Relaxed structures from a DFT study of Mn on Al's site in InAl3P4 (P-43m)

They can include metastable forms and reference structures, such as a clean host or a free molecule. Learned potentials proposed many of the starting structures, and made any amorphous part.

A periodic cell (Al17In6MnP24, charge +4), relaxed in r2SCAN:
48
Lattice="-5.5794 -5.5794 5.5794 -5.5794 5.5794 5.5794 -5.5794 0 -11.1589" pbc="T T T"
P -6.914 1.617 -7.157
P -9.721 4.134 -7.015
Al -8.339 -2.73 -5.615
In -11.112 -0.001 -5.598
In -5.498 -0.022 -5.566
Al -8.401 2.85 -5.55
P -7.029 -1.446 -4.139
P -9.692 1.443 -4.127
P -12.614 4.103 -4.115
P -9.834 -3.958 -3.982
P -12.53 -1.547 -3.983
Mn -11.164 -2.762 -2.786
Al -8.34 0.013 -2.828
Al -2.786 -0.026 -2.791
Al -11.158 2.776 -2.792
Al -5.599 2.784 -2.756
Al -13.988 0.013 -2.747
P -9.795 -1.545 -1.581
P -7.039 -4.093 -1.486
P -4.11 -1.459 -1.459
P -12.632 1.448 -1.451
P -9.703 4.099 -1.462
P -7.047 1.435 -1.443
Al -8.353 -2.814 0.013
In -11.202 0.001 0.016
In -5.565 -0.013 -0.004
In -0.086 -0.019 -0.024
Al -8.355 2.769 0.017
P -7.037 -1.455 1.433
P -9.676 1.415 1.441
P -9.707 -4.088 1.472
P -12.63 -1.442 1.477
P -4.113 1.484 1.492
P -7.042 4.122 1.457
Al -5.569 -2.791 2.748
Al -2.797 -0.031 2.734
Al -8.371 -0.041 2.788
Al -11.12 2.781 2.766
Al -5.619 2.78 2.813
Al -13.939 -0.026 2.854
P -7.034 -4.083 4.107
P -9.703 -1.459 4.137
P -4.118 -1.451 4.105
P -7.063 1.41 4.141
Al -8.391 -2.816 5.557
In -11.173 -0.017 5.569
Al -8.383 2.768 5.563
P -9.697 1.435 7.023

A periodic cell (Al17In6MnP24, charge +4, atomic moments summing to 3.4 μB), relaxed in r2SCAN:
48
Lattice="-5.5794 -5.5794 5.5794 -5.5794 5.5794 5.5794 -5.5794 0 -11.1589" pbc="T T T"
P -7.048 1.534 -7.099
P -9.693 -1.441 -7.025
Al -8.339 -2.743 -5.59
In -11.15 -0.029 -5.572
In -5.541 0.036 -5.617
Al -8.397 2.837 -5.567
In -11.171 -5.543 -5.546
P -7.011 -1.42 -4.148
P -9.716 1.47 -4.14
P -9.695 -4.04 -4.049
P -12.609 -1.526 -4.047
Al -8.364 0.012 -2.86
Mn -11.165 -2.791 -2.784
Al -2.789 -0.009 -2.804
Al -11.156 2.808 -2.794
Al -5.578 2.778 -2.772
Al -13.957 0.006 -2.737
P -7 -4.115 -1.46
P -9.717 -1.516 -1.538
P -4.115 -1.47 -1.457
P -7.075 1.436 -1.45
P -12.615 1.471 -1.451
P -9.703 4.13 -1.458
Al -8.357 -2.832 -0.026
In -11.175 -0.027 -0.011
In -5.57 -0.022 -0.036
Al -8.385 2.785 0.001
P -9.698 1.422 1.44
P -9.7 -4.105 1.463
P -12.622 -1.454 1.469
P -7.066 -1.49 1.471
P -1.467 -1.437 1.452
P -4.172 1.453 1.475
P -7.053 4.114 1.459
Al -5.522 -2.797 2.775
Al -13.929 -0.012 2.839
Al -8.381 -0.026 2.805
Al -2.807 -0.006 2.752
Al -11.139 2.787 2.76
Al -5.617 2.789 2.813
P -7.051 -4.093 4.101
P -9.703 -1.477 4.147
P -7.049 1.424 4.146
Al -8.394 -2.836 5.591
In -11.156 -0.028 5.598
Al -8.355 2.782 5.575
P -9.671 1.442 7.033
P -9.729 -1.426 9.717

A periodic cell (Al17In6MnP24, charge +2, atomic moments summing to 2.4 μB), relaxed in r2SCAN:
48
Lattice="-5.5794 -5.5794 5.5794 -5.5794 5.5794 5.5794 -5.5794 0 -11.1589" pbc="T T T"
P -7.04 -1.454 -9.695
P -7.05 1.52 -7.092
Al -8.351 -2.741 -5.6
In -11.153 -0.021 -5.564
In -5.537 0.03 -5.609
Al -8.391 2.84 -5.558
P -7.023 -1.43 -4.154
P -9.704 -4.052 -4.056
P -12.63 -1.516 -4.051
P -9.712 1.456 -4.137
Mn -11.163 -2.782 -2.781
Al -8.341 0.031 -2.845
Al -2.79 -0.012 -2.79
Al -11.161 2.796 -2.791
Al -5.578 2.784 -2.782
Al -13.976 0.028 -2.735
P -7.011 -4.118 -1.464
P -9.686 -1.518 -1.528
P -4.114 -1.47 -1.461
P -7.041 1.449 -1.459
P -9.702 4.123 -1.464
P -15.301 -1.433 -1.429
P -12.61 1.46 -1.441
Al -8.336 -2.835 0.018
In -11.169 -0.021 -0.019
In -5.583 -0.021 -0.017
In -0.043 0.027 0.024
Al -8.368 2.78 -0.002
P -7.037 -1.46 1.449
P -9.693 1.423 1.433
P -9.701 -4.119 1.459
P -12.61 -1.447 1.458
P -4.153 1.463 1.464
P -7.044 4.114 1.457
Al -2.818 -0.006 2.747
Al -5.581 -2.797 2.781
Al -13.925 -0.006 2.832
Al -8.37 -0.021 2.788
Al -11.141 2.788 2.762
Al -5.605 2.789 2.816
P -7.039 -4.118 4.121
P -9.699 -1.462 4.128
P -4.132 -1.449 4.126
P -7.049 1.422 4.147
Al -8.402 -2.834 5.565
In -11.154 -0.02 5.591
Al -8.372 2.778 5.583
P -9.699 1.446 7.04

A periodic cell (Al17In6MnP24, atomic moments summing to 3.7 μB), relaxed in r2SCAN with forces of up to 0.13 eV/Å left:
48
Lattice="-5.5794 -5.5794 5.5794 -5.5794 5.5794 5.5794 -5.5794 0 -11.1589" pbc="T T T"
P -7.037 -1.427 -9.688
P -9.675 -1.449 -7.038
P -7.083 1.529 -7.009
In -11.17 -5.528 -5.557
Al -8.313 -2.789 -5.619
In -11.167 -0.055 -5.561
In -5.567 0.052 -5.608
Al -8.429 2.794 -5.537
P -7.003 -1.442 -4.155
P -9.66 -4.054 -4.149
P -9.731 1.421 -4.1
Mn -11.162 -2.789 -2.79
Al -8.365 -0.037 -2.797
Al -2.791 -0.009 -2.79
Al -11.162 2.794 -2.789
Al -5.607 2.788 -2.803
P -4.118 -1.463 -1.452
P -12.59 1.42 -1.476
P -7.052 1.443 -1.465
P -9.702 4.148 -1.474
P -7.005 -4.114 -1.443
P -9.656 -1.527 -1.433
Al -8.323 -2.8 0.041
In -11.146 -0.052 -0.019
In -5.593 -0.011 -0.009
Al -8.376 2.797 -0.016
P -9.697 1.441 1.433
P -4.159 1.463 1.443
P -9.697 -4.117 1.469
P -7.014 -1.454 1.483
P -12.643 -1.444 1.457
P -7.039 4.119 1.452
Al -5.559 -2.791 2.802
Al -13.939 0.047 2.793
Al -8.371 0.001 2.79
Al -2.801 0.046 2.785
Al -11.142 2.789 2.774
Al -5.601 2.786 2.808
P -7.046 -4.117 4.113
P -9.726 -1.457 4.096
P -7.043 1.437 4.152
P -4.16 4.134 4.152
Al -8.419 -2.801 5.539
In -11.147 -0.009 5.583
Al -8.365 2.795 5.599
P -7.089 -1.524 7.014
P -9.693 1.442 7.046
Al -8.378 -0.036 8.377

A periodic cell (Al17In6MnP24, charge -2, atomic moments summing to 4.1 μB), relaxed in r2SCAN with forces of up to 0.12 eV/Å left:
48
Lattice="-5.5794 -5.5794 5.5794 -5.5794 5.5794 5.5794 -5.5794 0 -11.1589" pbc="T T T"
Al -8.388 -0.001 -8.337
P -9.712 -1.479 -7.013
P -7.083 1.432 -7.02
In -11.133 -5.564 -5.556
Al -8.353 -2.825 -5.565
In -11.179 -0.022 -5.556
In -5.595 0.006 -5.604
Al -8.386 2.751 -5.591
P -9.661 -4.137 -4.127
P -7.023 -1.455 -4.123
P -9.718 1.443 -4.107
Mn -11.176 -2.796 -2.792
Al -5.58 -2.787 -2.793
Al -8.359 -0.006 -2.772
Al -2.792 0.009 -2.791
Al -11.169 2.782 -2.788
P -7.021 -4.128 -1.452
P -9.653 -1.455 -1.455
P -4.121 -1.455 -1.459
P -12.61 1.436 -1.463
P -7.025 1.47 -1.452
P -9.696 4.129 -1.471
Al -8.357 -2.768 -0.006
In -11.125 -0.029 -0.028
In -5.582 -0.003 -0.001
Al -8.37 2.808 -0.006
P -9.699 -4.122 1.444
P -12.614 -1.472 1.425
P -7.031 -1.445 1.474
P -1.467 -1.443 1.465
P -4.136 1.45 1.456
P -9.699 1.466 1.453
P -7.037 4.13 1.461
Al -11.163 -2.784 2.769
Al -5.593 -2.79 2.813
Al -13.927 -0.001 2.758
Al -8.37 0.017 2.792
Al -5.576 2.791 2.794
P -7.051 -4.127 4.142
P -9.716 -1.452 4.102
P -7.034 1.465 4.127
P -4.13 4.123 4.123
Al -8.384 -2.771 5.587
In -11.153 -0.003 5.578
Al -8.365 2.798 5.588
P -7.093 -1.438 7.018
P -9.724 1.477 7.035
Al -8.381 0.003 8.348

A periodic cell (Al17In6MnP24, charge -1, atomic moments summing to 4.3 μB), relaxed in r2SCAN:
48
Lattice="-5.5794 -5.5794 5.5794 -5.5794 5.5794 5.5794 -5.5794 0 -11.1589" pbc="T T T"
Al -8.386 -0.006 -8.34
P -9.713 -1.474 -7.017
P -7.08 1.429 -7.015
Al -8.359 -2.818 -5.573
In -5.597 0.004 -5.597
Al -8.383 2.76 -5.583
P -9.663 -4.149 -4.142
P -7.03 -1.455 -4.122
P -9.716 1.447 -4.112
Mn -11.162 -2.787 -2.79
Al -5.586 -2.789 -2.789
Al -8.362 0.003 -2.773
Al -2.791 0.005 -2.789
Al -11.163 2.787 -2.79
P -7.03 -4.131 -1.453
P -4.125 -1.455 -1.457
P -12.606 1.446 -1.464
P -7.022 1.472 -1.456
P -9.697 4.127 -1.465
P -9.651 -1.437 -1.437
Al -8.358 -2.771 0
In -16.719 0.004 0.014
In -11.136 -0.017 -0.019
In -5.586 -0.002 0
Al -8.372 2.797 -0.004
P -9.696 -4.128 1.444
P -12.606 -1.471 1.436
P -7.029 -1.451 1.474
P -1.464 -1.448 1.463
P -4.134 1.447 1.455
P -9.705 1.465 1.457
P -7.035 4.128 1.456
Al -11.153 -2.79 2.769
Al -5.59 -2.791 2.811
Al -13.936 -0.006 2.76
Al -8.37 0.014 2.79
Al -5.578 2.791 2.79
P -7.047 -4.128 4.138
P -9.71 -1.453 4.105
P -7.036 1.465 4.125
P -4.13 4.121 4.121
Al -8.384 -2.771 5.582
In -11.154 -0.002 5.575
In -5.601 -0.016 5.595
Al -8.369 2.797 5.586
P -7.09 -1.433 7.014
P -9.72 1.471 7.036
Al -8.38 0.003 8.353

A periodic cell (Al17In6MnP24, charge +1, atomic moments summing to 3 μB), relaxed in r2SCAN with forces of up to 0.23 eV/Å left:
48
Lattice="-5.5794 -5.5794 5.5794 -5.5794 5.5794 5.5794 -5.5794 0 -11.1589" pbc="T T T"
P -7.055 -1.445 -9.678
P -7.097 1.532 -7.092
P -9.709 -1.462 -7.017
In -5.532 0.066 -5.652
Al -8.317 -2.759 -5.595
Al -8.425 2.821 -5.562
In -11.207 -5.512 -5.509
In -11.168 -0.059 -5.524
P -6.98 -1.412 -4.178
P -9.647 -4.046 -4.059
P -9.718 1.442 -4.12
P -12.676 -1.524 -4.035
Mn -11.163 -2.803 -2.789
Al -8.32 0.015 -2.84
Al -2.79 -0.003 -2.79
Al -11.162 2.796 -2.79
Al -5.575 2.785 -2.798
P -6.977 -4.125 -1.467
P -9.645 -1.531 -1.546
P -4.114 -1.466 -1.465
P -12.605 1.443 -1.458
P -7.034 1.455 -1.467
P -9.685 4.132 -1.482
In -11.151 -0.059 -0.059
Al -8.312 -2.824 -0.006
In -5.592 -0.018 -0.02
Al -8.364 2.79 -0.011
P -9.685 -4.107 1.444
P -12.61 -1.46 1.436
P -9.689 1.413 1.412
P -7.035 -1.457 1.453
P -4.187 1.453 1.467
P -7.043 4.118 1.463
Al -11.125 2.788 2.747
Al -5.59 -2.793 2.797
Al -13.891 0.002 2.809
Al -8.37 -0.016 2.791
Al -2.847 0.003 2.771
Al -5.618 2.79 2.834
P -7.057 -4.106 4.138
P -9.705 -1.463 4.124
P -7.051 1.414 4.17
P -4.182 4.167 4.178
Al -8.429 -2.824 5.589
In -11.146 -0.018 5.592
Al -8.377 2.788 5.592
P -9.711 1.455 7.048
Al -8.422 0.015 8.418

A periodic cell (Al17In6MnP24, charge +3, atomic moments summing to 1.8 μB), relaxed in r2SCAN:
48
Lattice="-5.5794 -5.5794 5.5794 -5.5794 5.5794 5.5794 -5.5794 0 -11.1589" pbc="T T T"
P -7.041 1.532 -7.11
Al -8.346 -2.749 -5.601
In -11.144 -0.023 -5.568
In -5.53 0.007 -5.6
Al -8.388 2.834 -5.561
P -12.612 -1.512 -4.052
P -7.022 -1.431 -4.145
P -9.707 1.458 -4.143
P -12.609 4.119 -4.118
P -9.706 -4.04 -4.045
Mn -11.162 -2.785 -2.785
Al -8.346 0.025 -2.842
Al -2.784 -0.019 -2.795
Al -11.156 2.789 -2.794
Al -5.578 2.781 -2.773
Al -13.966 0.024 -2.743
P -7.021 -4.114 -1.474
P -9.698 -1.518 -1.531
P -4.099 -1.474 -1.461
P -7.039 1.442 -1.456
P -9.702 4.116 -1.467
P -12.608 1.463 -1.444
Al -8.345 -2.83 0.006
In -11.171 -0.022 -0.022
In -5.579 -0.025 -0.018
In -0.039 0.007 0.011
Al -8.372 2.775 -0.009
P -7.034 -1.466 1.437
P -9.684 1.418 1.433
P -7.048 4.109 1.449
P -9.703 -4.111 1.459
P -12.603 -1.449 1.456
P -4.129 1.467 1.468
Al -2.812 -0.032 2.742
Al -5.574 -2.8 2.766
Al -13.925 -0.027 2.831
Al -8.365 -0.037 2.787
Al -11.129 2.779 2.766
Al -5.613 2.778 2.804
P -7.032 -4.11 4.113
P -9.695 -1.467 4.132
P -4.13 -1.455 4.124
P -7.053 1.421 4.142
Al -8.383 -2.825 5.571
In -11.151 -0.022 5.585
Al -8.363 2.775 5.587
P -9.692 1.44 7.031
P -9.714 -1.436 9.714

A periodic cell (Al35In12MnP48, atomic moments summing to 3.7 μB), relaxed in r2SCAN:
96
Lattice="5.5794 11.1589 5.5794 5.5794 5.5794 -11.1589 -5.5794 11.1589 -5.5794" pbc="T T T"
Al 0.001 13.97 -13.947
P 4.11 12.618 -12.61
P 1.449 15.311 -12.613
P 4.119 23.773 -12.617
In -0.004 11.178 -11.166
Al 2.782 13.956 -11.162
In -0.016 16.788 -11.177
In 5.585 5.637 -11.138
In 5.562 11.137 -11.148
Al 2.829 19.52 -11.122
P 4.085 9.661 -9.729
P 1.464 12.617 -9.703
P 7.04 12.589 -9.694
P -1.455 15.298 -9.715
P 4.132 15.274 -9.705
P 1.467 18.19 -9.69
P 4.146 20.871 -9.689
Al 2.78 5.604 -8.367
Mn 5.582 8.367 -8.369
Al 2.784 11.13 -8.38
Al 5.583 13.93 -8.37
Al 0.008 13.959 -8.388
Al 2.796 16.722 -8.367
Al 0.006 19.526 -8.365
Al 5.581 19.525 -8.368
Al 2.795 22.317 -8.366
Al 8.364 22.32 -8.369
P -1.443 12.621 -7.066
P 4.069 7.085 -7.016
P 7.091 9.648 -7.011
P 1.442 9.702 -7.03
P 4.123 12.593 -7.048
P 1.463 15.272 -7.034
P 7.033 15.275 -7.033
P 4.116 18.195 -7.042
P 1.456 20.867 -7.032
P 7.014 20.872 -7.049
P 4.114 23.796 -7.042
Al 2.784 2.803 -5.582
In -0.007 5.591 -5.58
Al -2.79 8.383 -5.577
In 5.589 11.124 -5.602
In -0.004 11.173 -5.584
Al 2.796 13.93 -5.582
Al -2.754 13.96 -5.614
Al 8.376 13.954 -5.575
In 0.017 16.746 -5.583
In 5.572 16.736 -5.586
Al 2.791 19.53 -5.58
Al 8.337 19.535 -5.607
Al 2.753 8.372 -5.548
P 1.436 7.035 -4.1
P -1.453 9.715 -4.124
P 4.128 9.699 -4.122
P 1.466 12.607 -4.118
P 7.04 12.606 -4.131
P -4.06 12.668 -4.137
P -1.429 15.279 -4.134
P 4.125 15.275 -4.13
P 9.707 15.311 -4.123
P 1.465 18.201 -4.115
P 7.023 18.2 -4.133
P 4.126 20.869 -4.135
Al 2.786 5.579 -2.79
Al -0.012 8.37 -2.778
Al 2.792 11.145 -2.784
Al -2.779 11.179 -2.787
Al 0.015 13.946 -2.786
Al 5.578 13.942 -2.795
Al -2.778 16.705 -2.79
Al 2.791 16.731 -2.79
Al 0.003 19.533 -2.781
Al 5.571 19.532 -2.793
Al 2.792 22.32 -2.799
P 1.452 4.127 -1.458
P 4.125 7.032 -1.461
P 4.116 12.616 -1.46
P 7.027 15.291 -1.462
P 4.112 18.202 -1.462
P 1.459 9.69 -1.446
P -1.439 12.618 -1.447
P 1.457 15.288 -1.447
P 1.451 20.886 -1.444
Al 2.792 8.351 0.007
In 0.013 11.154 0.006
In 5.575 11.163 -0.001
Al 2.791 13.949 0.003
In 0.007 16.753 0.006
P 4.127 9.696 1.455
P 1.464 12.614 1.463
P 7.035 12.619 1.454
P 4.12 15.289 1.454
P 1.462 18.214 1.463
Al 2.79 11.146 2.789
Al 5.577 13.953 2.784
P 4.111 12.623 4.111

A periodic cell (Al35In12MnP48, charge -1, atomic moments summing to 4.3 μB), relaxed in r2SCAN:
96
Lattice="5.5794 11.1589 5.5794 5.5794 5.5794 -11.1589 -5.5794 11.1589 -5.5794" pbc="T T T"
Al -0.001 13.958 -13.947
Al 2.799 22.309 -13.928
P 4.114 12.617 -12.619
P 1.453 15.292 -12.614
Al 2.784 8.386 -11.154
In 0.005 11.166 -11.162
Al 2.783 13.951 -11.166
In -0.03 16.758 -11.179
Al 2.795 19.547 -11.161
In 5.574 22.325 -11.158
In 5.552 11.143 -11.143
P 4.079 9.714 -9.721
P 1.453 12.626 -9.705
P -1.457 15.279 -9.7
P 4.129 15.277 -9.709
P 1.458 18.192 -9.712
P 7.039 18.185 -9.693
P 4.136 20.862 -9.694
P 7.037 23.774 -9.697
Al 0.007 8.362 -8.371
Mn 5.583 8.354 -8.37
Al 2.783 11.147 -8.393
Al 0 13.948 -8.382
Al 5.58 13.934 -8.371
Al 2.784 16.731 -8.381
Al 5.58 19.528 -8.369
Al 2.789 22.313 -8.37
Al 8.367 22.31 -8.367
Al 2.777 5.565 -8.342
P -1.444 12.615 -7.057
P 4.06 7.014 -7.022
P 1.452 9.699 -7.033
P 7.085 9.718 -7.017
P 4.118 12.604 -7.044
P 1.455 15.277 -7.04
P 7.031 15.276 -7.033
P 4.118 18.188 -7.047
P 9.696 18.191 -7.029
P 1.451 20.858 -7.034
P 7.023 20.859 -7.043
P 4.118 23.777 -7.04
Al 2.788 2.787 -5.573
In 0.001 5.585 -5.573
Al 2.779 8.34 -5.578
In 5.604 11.144 -5.6
In -5.553 11.177 -5.564
In -0.003 11.158 -5.586
Al -2.779 13.921 -5.58
Al 2.791 13.936 -5.588
Al 8.376 13.951 -5.571
In 0 16.736 -5.582
In 5.579 16.74 -5.577
Al 2.794 19.523 -5.585
P 1.45 7.027 -4.099
P -1.436 9.683 -4.129
P 4.126 9.697 -4.139
P -4.062 12.589 -4.143
P 1.461 12.609 -4.121
P 7.035 12.618 -4.117
P -1.449 15.281 -4.129
P 4.121 15.273 -4.128
P 9.705 15.293 -4.124
P 1.463 18.192 -4.126
P 7.037 18.185 -4.121
P 4.13 20.856 -4.131
Al -0.001 2.783 -2.777
Al 2.783 5.561 -2.782
Al -0.004 8.354 -2.784
Al 5.579 8.364 -2.802
Al -2.779 11.147 -2.815
Al 2.79 11.137 -2.797
Al -0.003 13.942 -2.792
Al 5.572 13.936 -2.787
Al 2.789 16.727 -2.791
Al 0.014 19.53 -2.789
Al 2.797 22.31 -2.792
P 4.121 7.033 -1.464
P 1.453 9.693 -1.453
P -1.46 12.613 -1.462
P 4.106 12.609 -1.463
P 1.452 15.278 -1.452
P -1.447 18.213 -1.462
P 4.118 18.191 -1.462
P 1.463 20.859 -1.46
P 1.452 4.115 -1.441
P 7.011 15.26 -1.446
Al 2.787 8.357 0.003
In -0.001 11.164 -0.006
In 5.577 11.164 -0.003
Al 2.785 13.943 0.006
Al 2.791 19.524 0.001
P 1.461 7.023 1.458
P 4.13 9.696 1.451
P 7.035 12.61 1.461
P 4.126 15.277 1.456
Al 2.798 11.148 2.798

A periodic cell (Al35In12MnP48, charge +1, atomic moments summing to 3.1 μB), relaxed in r2SCAN:
96
Lattice="5.5794 11.1589 5.5794 5.5794 5.5794 -11.1589 -5.5794 11.1589 -5.5794" pbc="T T T"
P 1.51 18.234 -15.225
Al -0.005 13.951 -13.945
P 4.122 12.592 -12.593
P 1.45 15.289 -12.61
In -0.019 11.18 -11.162
Al 2.791 13.951 -11.153
In 0 16.789 -11.196
In 5.568 5.638 -11.114
In 5.591 11.138 -11.119
Al 2.838 19.508 -11.139
P 4.074 9.651 -9.67
P 1.442 12.63 -9.702
P -1.464 15.311 -9.732
P 4.137 15.281 -9.711
P 1.461 18.198 -9.708
P 4.14 20.87 -9.7
P 7.045 23.787 -9.686
Mn 5.583 8.384 -8.378
Al -2.799 11.172 -8.365
Al 2.754 11.169 -8.364
Al 5.585 13.947 -8.372
Al -0.004 13.979 -8.377
Al 2.799 16.733 -8.379
Al 8.371 16.735 -8.361
Al 0.006 19.529 -8.372
Al 5.579 19.524 -8.369
Al 2.789 22.309 -8.373
Al 8.363 22.309 -8.36
P 4.084 7.079 -7.091
P 7.09 9.641 -7.062
P 4.122 12.608 -7.053
P 1.428 9.712 -7.04
P -1.463 12.63 -7.038
P 1.463 15.289 -7.039
P 7.032 15.283 -7.032
P 4.105 18.208 -7.045
P 9.698 18.212 -7.028
P 1.452 20.866 -7.037
P 7.011 20.871 -7.032
P 4.102 23.789 -7.045
Al -2.791 8.378 -5.564
Al 2.761 8.399 -5.582
In 5.573 11.127 -5.627
In -0.006 11.178 -5.57
Al 2.793 13.945 -5.587
Al 8.365 13.948 -5.584
Al -2.757 13.986 -5.579
In 5.555 16.739 -5.6
In 0.025 16.763 -5.584
Al 2.784 19.541 -5.576
Al 8.322 19.521 -5.593
P 1.457 7.028 -4.135
P -1.446 9.702 -4.114
P 4.134 9.695 -4.141
P 1.473 12.611 -4.125
P 7.036 12.59 -4.148
P -1.416 15.291 -4.125
P 4.12 15.282 -4.136
P 9.703 15.291 -4.125
P 1.467 18.21 -4.107
P 7.001 18.201 -4.131
P 4.114 20.881 -4.124
Al 0 2.798 -2.789
Al 2.792 5.588 -2.79
Al 0.012 8.359 -2.777
Al 2.798 11.148 -2.795
Al -2.751 11.15 -2.752
Al 0.031 13.95 -2.786
Al 5.568 13.935 -2.811
Al -2.749 16.738 -2.8
Al 2.79 16.733 -2.788
Al 8.331 16.735 -2.825
Al 0.007 19.548 -2.774
Al 5.55 19.535 -2.79
P 4.128 7.038 -1.463
P 1.474 9.689 -1.452
P 4.12 12.614 -1.464
P 7.02 15.283 -1.471
P 4.106 18.202 -1.454
P 1.453 4.128 -1.443
P -1.42 12.616 -1.449
P 1.464 15.288 -1.445
P -1.446 18.202 -1.447
P 1.452 20.9 -1.414
Al 2.806 8.364 0.007
In 0.034 11.152 0.009
In 5.577 11.163 -0.002
Al 2.796 13.947 0.002
Al 8.354 13.957 -0.007
In 5.561 16.739 -0.006
In 0.016 16.75 0.009
P 1.471 7.026 1.471
P 4.131 9.708 1.466
P 1.47 12.62 1.468
P 7.03 12.623 1.459
P 4.121 15.285 1.461

A periodic cell (Al17In6MnP24, charge +2, net moment 2 μB), relaxed in HSE06:
48
Lattice="-5.5794 -5.5794 5.5794 -5.5794 5.5794 5.5794 -5.5794 0 -11.1589" pbc="T T T"
P -7.042 -1.447 -9.691
P -7.131 1.478 -7.055
P -9.735 4.157 -6.996
Al -8.327 -2.748 -5.607
In -11.166 -0.03 -5.551
In -5.528 0.045 -5.62
Al -8.416 2.831 -5.549
P -7.005 -1.422 -4.164
P -9.623 -4.089 -4.088
P -9.724 1.445 -4.124
Mn -11.168 -2.791 -2.782
Al -8.316 0.037 -2.84
Al -2.789 -0.016 -2.789
Al -11.161 2.797 -2.791
P -6.998 -4.122 -1.462
P -9.61 -1.494 -1.502
P -4.114 -1.47 -1.458
P -12.599 1.451 -1.454
P -7.023 1.467 -1.459
P -9.698 4.127 -1.467
Al -8.309 -2.828 0.027
In -11.157 -0.03 -0.033
In -5.586 -0.024 -0.023
In -0.049 0.045 0.037
Al -8.368 2.784 -0.005
P -12.594 -1.462 1.439
P -9.694 1.426 1.427
P -9.684 -4.122 1.452
P -7.024 -1.448 1.462
P -4.165 1.464 1.465
P -7.044 4.114 1.457
Al -11.146 -2.798 2.78
Al -5.592 -2.798 2.796
Al -13.896 -0.026 2.824
Al -8.37 -0.012 2.788
Al -2.848 -0.026 2.756
Al -11.138 2.79 2.758
Al -5.609 2.795 2.822
P -7.053 -4.119 4.129
P -4.149 -1.464 4.145
P -9.715 -1.449 4.112
P -7.048 1.424 4.15
Al -8.431 -2.826 5.551
In -11.15 -0.023 5.598
Al -8.369 2.783 5.586
P -9.716 1.466 7.037
P -7.133 -1.488 7.075
Al -8.421 0.036 8.418

A periodic cell (Al17In6MnP24, charge +1, net moment 3 μB), relaxed in HSE06:
48
Lattice="-5.5794 -5.5794 5.5794 -5.5794 5.5794 5.5794 -5.5794 0 -11.1589" pbc="T T T"
P -7.056 -1.443 -9.674
P -7.139 1.485 -7.053
P -9.718 -1.471 -7.008
Al -8.309 -2.763 -5.598
In -5.524 0.06 -5.646
Al -8.434 2.816 -5.559
In -11.215 -5.516 -5.514
In -11.166 -0.051 -5.529
P -6.979 -1.411 -4.177
P -9.605 -4.092 -4.098
P -9.723 1.44 -4.115
Mn -11.163 -2.8 -2.788
Al -8.311 0.024 -2.836
Al -2.79 -0.01 -2.79
Al -11.163 2.794 -2.789
P -6.973 -4.133 -1.461
P -9.597 -1.486 -1.498
P -4.118 -1.467 -1.461
P -12.602 1.443 -1.462
P -7.025 1.464 -1.47
P -9.685 4.134 -1.488
In -11.154 -0.05 -0.053
Al -8.3 -2.822 0.002
In -5.598 -0.02 -0.022
Al -8.365 2.792 -0.015
P -9.678 -4.11 1.443
P -12.603 -1.471 1.428
P -9.691 1.421 1.412
P -7.032 -1.454 1.462
P -4.191 1.445 1.461
P -7.038 4.116 1.46
Al -11.147 -2.793 2.775
Al -5.598 -2.791 2.803
Al -13.878 -0.008 2.803
Al -8.373 -0.011 2.791
Al -2.861 -0.007 2.776
Al -11.129 2.788 2.752
Al -5.613 2.79 2.829
P -7.063 -4.109 4.137
P -9.708 -1.462 4.117
P -7.048 1.419 4.167
P -4.183 4.17 4.178
Al -8.439 -2.822 5.581
In -11.139 -0.019 5.595
Al -8.375 2.789 5.595
P -7.144 -1.483 7.079
P -9.72 1.466 7.051
Al -8.43 0.025 8.413

A periodic cell (Al17In6MnP24, net moment 4 μB), relaxed in HSE06 with forces of up to 0.11 eV/Å left:
48
Lattice="-5.5794 -5.5794 5.5794 -5.5794 5.5794 5.5794 -5.5794 0 -11.1589" pbc="T T T"
P -7.032 -1.426 -9.691
P -9.69 -1.451 -7.03
P -7.115 1.515 -6.994
In -11.153 -5.538 -5.558
Al -8.306 -2.79 -5.63
In -5.584 0.044 -5.607
Al -8.434 2.798 -5.526
P -9.633 -4.066 -4.165
P -7.013 -1.449 -4.145
P -9.736 1.418 -4.097
Mn -11.162 -2.79 -2.788
Al -8.361 -0.027 -2.79
Al -2.79 -0.006 -2.789
Al -11.159 2.798 -2.79
Al -5.595 2.782 -2.808
P -12.582 1.421 -1.484
P -7.043 1.451 -1.464
P -9.705 4.154 -1.469
P -7.018 -4.117 -1.448
P -9.63 -1.511 -1.415
P -4.114 -1.464 -1.45
In -11.139 -0.046 -0.02
In -5.585 -0.004 -0.01
Al -8.383 2.792 -0.017
Al -8.316 -2.799 0.05
P -9.704 1.445 1.441
P -4.146 1.462 1.449
P -7.048 4.117 1.449
P -9.699 -4.129 1.457
P -12.626 -1.45 1.455
P -7.005 -1.446 1.485
Al -5.566 -2.794 2.807
Al -13.936 0.034 2.783
Al -8.371 0.003 2.79
Al -2.805 0.031 2.79
Al -11.147 2.791 2.783
Al -5.599 2.788 2.796
P -7.041 -4.126 4.123
P -9.735 -1.448 4.095
P -7.038 1.441 4.143
P -4.151 4.125 4.141
Al -8.427 -2.801 5.53
In -5.599 -0.051 5.6
In -11.154 -0.003 5.587
Al -8.359 2.793 5.598
P -7.118 -1.513 7
P -9.698 1.453 7.045
Al -8.383 -0.025 8.371
